1. antipolar Pbca phase of Hf0.5Zr0.5O2 with 6.25% cation-site Al and 3.12% anion-site H substitution, 0 GPa, Hf15Zr15Al2O62H2 quasirandom supercell, single configuration: r²SCAN+rVV10 effective coordination number of Al 5.8, mean bond length of Al 1.969 Å, effective coordination number of Hf 6.8, mean bond length of Hf 2.130 Å, effective coordination number of Zr 6.8, mean bond length of Zr 2.137 Å
2. (Ca, Zr) co-doped layered hexagonal AlN with 8.33% Ca and 8.33% Zr on the cation sites, layers held flat, wz (0001) in-plane lattice, ε_∥ = -1%, 1 SQS, Al40Ca4Zr4N48: r²SCAN+rVV10 effective coordination number of Al 3.3, mean bond length of Al 1.816 Å, effective coordination number of Ca 4.4, mean bond length of Ca 2.159 Å, effective coordination number of Zr 4.1, mean bond length of Zr 2.034 Å
3. ZrO2:(Al,Cl) in the polar Pca2₁ phase, 3.12% cation-site Al and 1.56% anion-site Cl, 0 GPa, Zr31AlO63Cl quasirandom supercell, single configuration: r²SCAN+rVV10 effective coordination number of Al 5.3, mean bond length of Al 1.924 Å, effective coordination number of Zr 6.6, mean bond length of Zr 2.144 Å, effective coordination number of O 3.3, mean bond length of O 2.134 Å